Simulation summary

1. Ba₂CoRhGa₆ [R3̄m]: r2SCAN net moment 0.0 μB/atom
2. FePaMoO6 [P-31c]: r2SCAN+U net moment 0.3 μB/atom
3. Mn2IrSi [F-43m]: r2SCAN net moment 0.0 μB/atom
4. K₃BaPu₂O₉ [Cm]: r2SCAN net moment 0.1 μB/atom
5. Ti₂Ga₅ [P4/mbm]: r2SCAN net moment 0.0 μB/atom
6. SrPdCr2O8 [P-3]: r2SCAN net moment 0.2 μB/atom
7. YBi₂NiO₆ [R3]: r2SCAN+U net moment 0.0 μB/atom
8. BaCuO₂ [C2/m]: r2SCAN+U net moment 0.0 μB/atom
9. TlCuInF6 [Imma]: r2SCAN net moment 0.0 μB/atom
10. RbBaZn₂F₈ [I4̄]: r2SCAN net moment 0.1 μB/atom
11. Ti₅MnRh₄ [P4/mmm]: r2SCAN net moment 0.0 μB/atom
12. La2YNi [Pnma]: r2SCAN net moment 0.1 μB/atom